DFT results

formula  space group  theory  result
La2Mn12P7  No. 174  r²SCAN  E_f -0.72 eV per atom
Sc5Sn2As  I4/mcm  r²SCAN  logarithmic volume derivative of the magnetic moment 0.99; bulk modulus 72.1 GPa
RbPmF4  No. 62  r2SCAN shifted to the HSE06 gap  refractive index at 589 nm for light polarized along a 1.53; refractive index at 589 nm for light polarized along b 1.54; refractive index n in the crystallographic c direction at λ = 589 nm 1.54
Zr5Co2In4  No. 55  r²SCAN  per-atom electron population of the occupied Zr(4d) states 3.1; barycentre of the filled part of the Zr 4d band referenced to the Fermi energy -2.01 eV; per-atom electron population of the occupied Co(3d) states 7.8; barycentre of the filled part of the Co 3d band referenced to the Fermi energy -2.26 eV; per-atom electron population of the occupied In(5s) states 1.1; barycentre of the filled part of the In 5s band referenced to the Fermi energy -6.36 eV
La3Al2  No. 127  r²SCAN  worst-axis ρ_0λ 34.1 ×10⁻¹⁶ Ω m²
LaMgSi2  No. 141  r²SCAN  small-sphere absorption in water over the 400–700 nm range 13 μm²/μm³; small-sphere absorption in water over the 700–1350 nm range 5.6 μm²/μm³
calcium tetraboride  No. 127  r²SCAN  C11 384 GPa; C12 66.2 GPa; C13 18.0 GPa; C33 370 GPa; C44 86.5 GPa; C66 120 GPa
Np2NCl3  No. 12  r2SCAN+U  EFG V_zz (N) 1.92 ×10²¹ V/m²; η of the EFG at N 0.18; N NQCC (absolute value) 0.951 MHz; highest N NQR frequency 0.756 MHz
C13H13BrO4S  No. 2  r2SCAN+rVV10  per-atom electron population of the occupied C(2p) states 2.8; carbon 2p band centre (filled states only, valence band top at zero) -5.23 eV; per-atom electron population of the occupied H(1s) states 0.7; hydrogen 1s band centre (filled states only, valence band top at zero) -5.65 eV; per-atom electron population of the occupied O(2p) states 4.5; oxygen 2p band centre (filled states only, valence band top at zero) -4.28 eV
Zr3CuZn2  No. 123  r²SCAN  bulk modulus 116 GPa
La2MgNi3As4  No. 115  r²SCAN  per-atom electron population of the occupied La(5d) states 2.3; per-atom electron population of the occupied La(4f) states 0.2; barycentre of the filled part of the La 4f band referenced to the Fermi energy -1.97 eV; per-atom electron population of the occupied Ni(3d) states 8.9; barycentre of the filled part of the Ni 3d band referenced to the Fermi energy -2.04 eV; per-atom electron population of the occupied As(4s) states 1.6
C12H7BrN2O2S  No. 2  r2SCAN+rVV10  Br NQCC (absolute value) 599 MHz; highest Br NQR frequency 300 MHz